Computed values

Formula; Space group; Case; Functional; Remark; Energy difference ΔE with respect to the Cm arrangement having 30% dissimilar-atom pairs [meV/atom]
triclinic In2GaAl2BAs6; P1, No. 1; P1 chemical order, 55% hetero-pairs; PBE0; doubtful: it includes the strain energy of another functional's geometry; -0.207